Calculated properties

crystal, space group, theory, bulk modulus [GPa]
RuAuP, F4̄3m, DFT-PBEsol, 204